Simulation summary

- InGaZnO4 in the amorphous state, 13 O atoms (those within 4 Å of the defect) at an O vacancy (charge 0; the missing O was bonded to 3 In and 1 Ga; nearest metals In at 1.9 Å, In at 2.0 Å, In at 2.5 Å, Ga at 2.5 Å and Ga at 2.9 Å): r²SCAN (remark: not checked against measurements; a learned potential made the glass) average initial-state O 1s BE shift vs. the same atoms in the defect-free cell -0.05 eV
- amorphous oxide of In and Ga in the atomic ratio 1:1, 12 O atoms (those within 4 Å of the defect) at an O vacancy (charge +2; the missing O was bonded to 3 In and 1 Ga; nearest metals In at 2.2 Å, Ga at 2.3 Å, In at 2.5 Å, In at 2.6 Å and Ga at 3.8 Å): r²SCAN (remark: not checked against measurements; a learned potential made the glass; without the cell's charged background, about 0.2 eV higher per unit of positive charge) average initial-state O 1s BE shift vs. the same atoms in the defect-free cell 0.33 eV
- a-InGaZnO (In:Ga:Zn = 2:1:1), 12 O atoms (those within 4 Å of the defect) at interstitial H (charge -1; as H on metal; nearest metals Zn at 1.6 Å, Ga at 1.8 Å, In at 3.0 Å, In at 3.2 Å and Zn at 3.3 Å): r²SCAN (remark: not checked against measurements; a learned potential made the glass; usually not the lowest form at this charge; without the cell's charged background, about 0.2 eV higher per unit of positive charge) average initial-state O 1s BE shift vs. the same atoms in the defect-free cell -0.18 eV
- amorphous oxide of Ga and Zn in the atomic ratio 2:1, 13 non-hydroxyl O atoms (those within 4 Å of the defect) at interstitial H (charge +1; as a hydroxyl; nearest metals Ga at 2.4 Å, Ga at 2.5 Å, Zn at 2.8 Å, Zn at 2.9 Å and Zn at 3.3 Å): r²SCAN (remark: not checked against measurements; a learned potential made the glass; includes a lasting rearrangement of the glass; without the cell's charged background, about 0.2 eV higher per unit of positive charge) average initial-state O 1s BE shift vs. the same atoms in the defect-free cell 0.15 eV
- a-InGaZnO (In:Ga:Zn = 4:2:3), 10 O atoms (those within 4 Å of the defect) at interstitial H (charge -1; as H on metal; nearest metals Zn at 1.6 Å, Zn at 2.0 Å, Ga at 2.5 Å, In at 3.2 Å and In at 3.2 Å): r²SCAN (remark: not checked against measurements; a learned potential made the glass; usually not the lowest form at this charge; without the cell's charged background, about 0.2 eV higher per unit of positive charge) average initial-state O 1s BE shift vs. the same atoms in the defect-free cell -0.20 eV